[ωB97M-V//r²SCAN+rVV10] CH4 on α-cristobalite SiO2(101) with 4.9 single silanols per nm², 0.61 intact molecules per nm² (remark: the same calculation in r2SCAN+rVV10 missed its lab check): adsorption energy (negative if bound) = -0.17 eV
[r2SCAN] alpha-aluminum oxide, O vacancy complexed with a C-for-O substitution (VO–CO), charge 0, atom: O with 4 Al at 1.78 to 2.15 Å, 2.6 Å from the defect: Bader charge of O (ground state) = -1.68 e, change in the Bader charge of O (from the perfect crystal) = -0.01 e
[HSE06+D3(BJ)] O vacancy near the interface of amorphous SiO2 on monolayer MoS2, a-SiO2 side, 2.7 Å from interface 1, site with 2 Si nearest neighbors (remark: one site in one model; one charge is only metastable; this method missed its lab check): transition level above valence band of monolayer MoS2 (+1/0) = -0.31 eV, transition level below conduction band of monolayer MoS2 (+1/0) = 2.43 eV, transition level above valence band of amorphous SiO2 (+1/0) = 2.40 eV, transition level below conduction band of amorphous SiO2 (+1/0) = 5.07 eV
[HSE06] YAG (yttrium aluminum garnet) (No. 230), Cl-for-O substitution (ClO) (remark: a lower state may be missing; a further charge may be stable; this method missed its lab check): highest stable charge = 1 e